Computed values

DFT (LDA) run on parallel bilayer of H-WTe2 on H-MoTe2 in AbA BcB stacking, sites lettered from the bottom, anions in capitals, strained to a common lattice (remark: not checked against measurements) finished: interlayer gap Δz between the interfacial atomic planes = 3.353 Å, change in electrostatic potential from the bottom vacuum to the top vacuum = -21.7 mV, interlayer shear mode frequency in the rigid-layer approximation = 16.6 cm⁻¹, rigid-layer LBM frequency = 23.8 cm⁻¹
DFT (LDA) run on 3R-stacked bilayer MoSe2 (AbA BcB), under a vertical pressure of 2 GPa, sites lettered from the bottom, anions in capitals (remark: not checked against measurements) finished: interlayer gap Δz between the interfacial atomic planes = 2.848 Å, change in electrostatic potential from the bottom vacuum to the top vacuum = -96.0 mV, interlayer shear mode frequency in the rigid-layer approximation = 26.1 cm⁻¹, rigid-layer LBM frequency = 41.6 cm⁻¹, valence band splitting at the K point (top two bands) = 110 meV, electrostatic potential offset Δφ of the upper layer relative to the lower (averaged over atomic positions) = -90.4 mV
rev-vdW-DF2 run on 180°-twisted HfSe2 bilayer with AbC AcB stacking, at -2% biaxial strain, sites lettered from the bottom, anions in capitals (remark: not checked against measurements; rough, as the gap is nearly or fully closed; sensitive to the choice of valence shells) finished: interlayer gap Δz between the interfacial atomic planes = 3.104 Å
optB86b-vdW run on single-layer HfS2 stacked on single-layer GaS in the parallel AbbA BcA arrangement, sites lettered from the bottom, anions in capitals, strained to a common lattice (remark: not checked against measurements; sensitive to the choice of valence shells) finished: interlayer gap Δz between the interfacial atomic planes = 3.050 Å
r²SCAN+rVV10 run on AbA-BaB-stacked bilayer of Janus H-MoSTe (S-Mo-Te, bottom to top) on MoSe2, sites lettered from the bottom, anions in capitals, strained to a common lattice (remark: not checked against measurements) finished: interlayer gap Δz between the interfacial atomic planes = 3.162 Å, change in electrostatic potential from the bottom vacuum to the top vacuum = 1452.0 mV, interlayer shear mode frequency in the rigid-layer approximation = 16.0 cm⁻¹, rigid-layer LBM frequency = 30.7 cm⁻¹, interlayer charge transfer (electrons moved from the lower to the upper layer) = 2.58 ×10¹² cm⁻²
rev-vdW-DF2 run on 3R-stacked bilayer MoS2 (AbA BcB), under a vertical pressure of 2 GPa, sites lettered from the bottom, anions in capitals (remark: not checked against measurements; sensitive to the choice of valence shells) finished: interlayer gap Δz between the interfacial atomic planes = 2.823 Å
DFT (LDA) run on 3R-stacked bilayer WS2 (AbA BcB), at -1% biaxial strain, sites lettered from the bottom, anions in capitals (remark: not checked against measurements) finished: interlayer gap Δz between the interfacial atomic planes = 2.954 Å, change in electrostatic potential from the bottom vacuum to the top vacuum = -75.1 mV, interlayer shear mode frequency in the rigid-layer approximation = 19.4 cm⁻¹, rigid-layer LBM frequency = 29.0 cm⁻¹, valence band splitting at the K point (top two bands) = 86 meV, electrostatic potential offset Δφ of the upper layer relative to the lower (averaged over atomic positions) = -73.0 mV
rev-vdW-DF2 run on single-layer SnS2 stacked on single-layer GaS in the parallel AbbA BcA arrangement, sites lettered from the bottom, anions in capitals, strained to a common lattice (remark: not checked against measurements; sensitive to the choice of valence shells) finished: interlayer gap Δz between the interfacial atomic planes = 3.060 Å